{"formula": "H/Si(001)-(2×1) surface", "case": "reaction GeCl4(g) + H* → GeCl3* + HCl(g) (exchange with a surface group; the two bonds swap partners) at a surface Ge atom next to Si, cell area 2.36 nm²", "xc": "r2SCAN+rVV10", "length of the new Ge-Ge bond in the product [Å]": 2.43}